Computed values

## La2Co2O7 (I-4)
r²SCAN+U shifted to the HSE06 gap results
calculated onset–gap separation (E_onset − E_gap): 0.15 eV
absorption threshold for vertical transitions at α = 10 μm⁻¹: 1.39 eV
α at 589 nm (direct transitions only): 33 per μm
η_max of an ideal 0.5 μm thick solar cell (direct transitions only): 19.5 %

## NiPd2F9 (No. 150)
r²SCAN+U shifted to the HSE06 gap results
long-wavelength refractive index: 2.98
high-frequency dielectric constant: 8.90
static electronic birefringence: 1.169
Δn(589 nm): 1.427
absorption threshold for vertical transitions at α = 1 μm⁻¹: 0.72 eV
calculated onset–gap separation (E_onset − E_gap): 0.00 eV

## YHfIr2 (No. 123)
DFT-r2SCAN results
mean atomic volume: 18.7 Å3/atom

## Pt3AuO6 (No. 65)
DFT-r2SCAN results
shear modulus μ: 41.6 GPa
Young's modulus: 118 GPa
negative ratio of transverse to axial strain: 0.41
ρ_calc: 12.3 g/cc
bulk modulus: 219 GPa
universal anisotropy index A^U: 15